Simulation summary

r2SCAN+SOC gives Mg₄La₄CdAg₃In₄ in P-43m a volume of 25.2 Å³ per atom.